First-principles data

crystal  symmetry  case  functional  remark  result
HfTaGe(001) surface  I4/mmm, no. 139  14.6 Å thick layer  r²SCAN  -  surface energy σ 1.87 J/m²
Sn2HgBi2(100) surface  P4/mbm, no. 127  12.9 Å thick layer  PBEsol  doubtful  work function Φ 4.07 eV
Sc4AuSeS2  P2/m, no. 10  neutral vacant gold site, calculated in a cell of 32 atoms  r²SCAN  -  density of electronic states g(E) within roughly 0.4 eV on either side of the Fermi level 0.567 states/eV per atom
Mo2RhNi  Pmmm  (110) surface, 11.0 Å film  r²SCAN+rVV10  -  density of electronic states g(E) within roughly 0.2 eV on either side of the Fermi level 0.980 states/eV per atom
RaCuB2O5  C2, no. 5  chromium atom occupying a copper lattice site, 1 out of 6  r²SCAN  -  M_tot per cell 9 μB; maximum local spin moment 3.145 μB
Sr2Pd5P2  P4/mmm, no. 123  neutral vacant strontium site (16-fold site), 36-atom host supercell, chemical potentials taken from the elemental phases  PBEsol  doubtful  formation enthalpy 3.61 eV
W3Se2Te4  P-6m2, no. 187  bromine atom occupying a selenium lattice site, 1 out of 8  rVV10  -  substitutional energy 1.05 eV
MgLaAgIn  F-43m, no. 216  -  rVV10  -  density of electronic states g(E) within roughly 0.4 eV on either side of the Fermi level 0.442 states/eV per atom
Sc4S  R-3m, no. 166  nitrogen atom occupying a sulfur lattice site, 1 out of 7  r²SCAN  -  cell length a 3.418 Å; lattice parameter c 33.30 Å; mean dopant–neighbour distance over the 6 closest atoms 2.285 Å; relative change in volume per atom -1.635 %
Ba6ScPbO2  Fm-3m, no. 225  -  N12  -  isotropic aggregate V_S 1.758 km/s; θ_D^el 181.3 K
Ca4MgAg3  P4/mmm, no. 123  neutral silver on the magnesium site, calculated in a cell of 32 atoms  r²SCAN+D3(BJ)-ATM  -  density of electronic states g(E) within roughly 0.4 eV on either side of the Fermi level 0.684 states/eV per atom
YPd4Sb2  P42/mnm, no. 136  -  PBEsol  -  E_f -0.72 eV atom⁻¹
Ti2CuAl4  R3m, no. 160  -  r²SCAN  -  calculated electronic band gap 0.00 eV
Nb3Ge2(100) surface  P4/mbm, no. 127  3.4 Å thick layer  optB88-vdW  -  work function Φ 4.59 eV
YIrO4  P21/c, no. 14  phosphorus atom occupying an oxygen lattice site (site 1 of 4), 1 out of 32  r²SCAN  -  substitutional energy 2.63 eV
Y3PtIn3Sn2  -  (10-10)-oriented film, approximately 13 Å thick, indexed in the unit cell of the ordered structure  HSE06  -  density of electronic states g(E) within roughly 0.2 eV on either side of the Fermi level 0.269 states/eV per atom
BaMgAu  P4/nmm, no. 129  -  r²SCAN+SOC  -  cell volume per atom 29.9 Å3/atom
Hf3Pd4Si4  Immm, no. 71  -  PET-MAD-S 1.6 (machine-learned potential)  -  E_f -0.85 eV atom⁻¹
NbRu3Ni2Al4  Amm2, no. 38  -  PBEsol  -  bulk modulus B_0 207 GPa
Pb5Zn5Se8Te2  P1  As substituting for Se (site 8 of 8), 1 in 16  HSE06  doubtful: it includes the strain energy of another functional's geometry  substitutional energy 1.96 eV
UN2(111) surface  Fm-3m, no. 225  12.1 Å thick layer  PBEsol  -  ionization energy 5.44 eV
Mn4Pt2CuAg  C222  -  PBEsol  not the ground state  E_f 0.07 eV atom⁻¹
HfTa3Pt4Si4  Pm, no. 6  -  PET-OMAD-S (machine-learned potential)  -  cell volume per atom 15.1 Å3/atom
ordered Sr2GaSi0.5Ge0.5N  Pm, no. 6  -  r²SCAN  -  bulk modulus B_0 54 GPa